At the a learned potential level, SnTa3H2 (P42/mmc, no. 131) shows an energy above this phase of the lowest-lying other polymorph found by crystal structure prediction (both optimised with a machine-learned force field) of 31 meV per atom.
According to a learned potential, Bi2C2O10S (P-421m, no. 113) has an energy above this phase of the lowest-lying other polymorph found by crystal structure prediction (both optimised with a machine-learned force field) of -6 meV per atom.
At the a learned potential level, Li5Pt3B (P-62m) shows an energy above this phase of the lowest-lying other polymorph found by crystal structure prediction (both optimised with a machine-learned force field) of 15 meV per atom.
According to a learned potential, Mg6AuGa2 (P-62m) has an energy above this phase of the lowest-lying other polymorph found by crystal structure prediction (both optimised with a machine-learned force field) of -3 meV per atom.